Calculated properties

With PBEsol, we obtain for a (11-20)-oriented surface of Ir-Co-Ni compound IrCo<sub>4</sub>Ni<sub>3</sub> in P3m1 (slab thickness = 5.1 Å) a mean nearest-neighbor separation of 2.356 Å, a vertical distance between the film's topmost and bottommost nuclei of 3.744 Å and a minimum interatomic distance of 2.319 Å. Calculations on a two-dimensional (2D) nanosheet of Pd<sub>2</sub>Te<sub>2</sub>SeS in P3m1 (1-layer) with r²SCAN+D3(BJ) yield a mean nearest-neighbor separation of 2.559 Å, a separation of the outermost nuclei along the surface normal of 7.694 Å and an a of 3.821 Å. With r2SCAN, we obtain for a (100)-oriented surface of Au-In-Sn compound Au<sub>3</sub>In<sub>4</sub>Sn<sub>2</sub> in I-4m2 (slab thickness = 4.6 Å) a mean nearest-neighbor separation of 2.814 Å, a vertical distance between the film's topmost and bottommost nuclei of 3.515 Å and a minimum interatomic distance of 2.782 Å. With r2SCAN, we obtain for the (10-10) surface of Sc3FeGa3Sn2 in P-62m (18.0 Å film) a mean nearest-neighbor separation of 2.599 Å, a vertical distance between the film's topmost and bottommost nuclei of 16.51 Å and a minimum interatomic distance of 2.419 Å. With r2SCAN, we obtain for a (110)-oriented surface of Y-Ru-Rh-Sn compound YRuRhSn in F-43m (slab thickness = 6.9 Å) a mean nearest-neighbor separation of 2.748 Å, a vertical distance between the film's topmost and bottommost nuclei of 5.028 Å and a minimum interatomic distance of 2.642 Å. With r2SCAN, we obtain for the (10-10) surface of SrIrZn2 in R-3m (9.9 Å film) a mean nearest-neighbor separation of 2.644 Å, a vertical distance between the film's topmost and bottommost nuclei of 8.405 Å and a minimum interatomic distance of 2.401 Å. Calculations on a (100)-oriented surface of zirconium nickel silicide ZrNiSi<sub>2</sub> in Cmcm (slab thickness = 9.2 Å) with r2SCAN yield a mean nearest-neighbor separation of 2.361 Å, a vertical distance between the film's topmost and bottommost nuclei of 7.747 Å and a minimum interatomic distance of 2.152 Å. Calculations on the (110) surface of MgCu2In in Fm-3m (11.1 Å film) with r2SCAN yield a mean nearest-neighbor separation of 2.673 Å, a vertical distance between the film's topmost and bottommost nuclei of 9.413 Å and a minimum interatomic distance of 2.616 Å.